Simulation summary

When the Mgᵢ defect in C [Fd3̄m, no. 227] (net charge +2 e) is calculated with PBEsol (partly with r2SCAN force constants) + T-matrix (remark: not checked against measurements; from a small supercell, whose images affect the defect strongly), the resonant frequency of phonon–defect scattering is 10 THz.